First-principles data

homogeneous gas-phase protolytic reaction between SiF$_{4}$ and CH$_{3}$CH(CH$_{3}$)OH producing SiF$_{3}$OCH(CH$_{3}$)$_{2}$ and HF / ωB97X-D3(BJ) / reaction entropy at 298 K and 1 bar: -14.6 J/(mol K) / zero-point contribution to the reaction enthalpy: -5.6 kJ/mol
the gas-phase protolysis Al(CH3CH(CH3)O)(CH3)F + HF → Al(CH3CH(CH3)O)F2 + CH4 / ωB97X-D3(BJ) / reaction entropy at 298 K and 1 bar: -9.2 J/(mol K) / zero-point contribution to the reaction enthalpy: 6.2 kJ/mol
gas-phase reaction Hf(CH3O)(MeCp)2(CH3) + SiH3NHSiH3 → Hf(N(SiH3)2)(MeCp)2(CH3) + CH3OH, second reactant: a molecular model of an imide bridge; surface modeled: silicon nitride / ωB97X-D3(BJ) / reaction entropy at 298 K and 1 bar: -43.2 J/(mol K)
homogeneous gas-phase protolytic reaction between VOCl$_{3}$ and HI producing VOCl$_{2}$I and HCl / ωB97X-D3(BJ) / reaction entropy at 298 K and 1 bar: 8.0 J/(mol K) / zero-point contribution to the reaction enthalpy: 1.8 kJ/mol
gas-phase oxidative addition Ru(cymene) + HF → RuH(cymene)F, cymene: p-cymene / ωB97X-D3(BJ) (ωB97X-V for some structures) / reaction entropy at 298 K and 1 bar: -157.6 J/(mol K) / zero-point contribution to the reaction enthalpy: 8.6 kJ/mol
gas-phase insertion MoCp2Cl2 + SiCl2 → Mo(SiCl3)Cp2Cl / ωB97X-D3(BJ) / reaction entropy at 298 K and 1 bar: -198.4 J/(mol K) / zero-point contribution to the reaction enthalpy: 7.6 kJ/mol
gas-phase ligand-exchange reaction MoF$_{6}$ + Ga(CH$_{3}$)$_{3}$ → Mo(CH$_{3}$)F$_{5}$ + Ga(CH$_{3}$)$_{2}$F / ωB97X-D3(BJ) / reaction entropy at 298 K and 1 bar: 17.7 J/(mol K) / zero-point contribution to the reaction enthalpy: 5.2 kJ/mol
gas-phase oxidative addition Mo(CH2CHCH2)Cp(CO) + HI → MoH(CH2CHCH2)CpI(CO) / ωB97X-D3(BJ) (remark: the path may end in a higher isomer of the product) / reaction entropy at 298 K and 1 bar: -158.7 J/(mol K) / zero-point contribution to the reaction enthalpy: 16.3 kJ/mol
homogeneous gas-phase protolytic reaction between SiHCl$_{3}$ and CH$_{3}$CH$_{2}$OH producing SiHCl$_{2}$OCH$_{2}$CH$_{3}$ and HCl / ωB97X-D3(BJ) / reaction entropy at 298 K and 1 bar: -16.9 J/(mol K) / zero-point contribution to the reaction enthalpy: -9.0 kJ/mol
homogeneous gas-phase protolytic reaction between GaH$_{2}$(CH$_{3}$) and H$_{2}$ producing GaH$_{3}$ and CH$_{4}$ / ωB97X-D3(BJ) / reaction entropy at 298 K and 1 bar: -6.0 J/(mol K) / zero-point contribution to the reaction enthalpy: 13.3 kJ/mol
ZrF$_{4}$ + SiCl$_{3}$ → ZrF$_{3}$ + SiCl$_{3}$F (abstraction, gas phase) / ωB97X-D3(BJ) / reaction entropy at 298 K and 1 bar: 2.8 J/(mol K) / zero-point contribution to the reaction enthalpy: 2.0 kJ/mol
gas-phase ligand-exchange reaction IrCl(CO)$_{3}$ + SiH$_{2}$Cl$_{2}$ → IrH(CO)$_{3}$ + SiHCl$_{3}$ / ωB97X-D3(BJ) / reaction entropy at 298 K and 1 bar: 2.0 J/(mol K) / zero-point contribution to the reaction enthalpy: -2.1 kJ/mol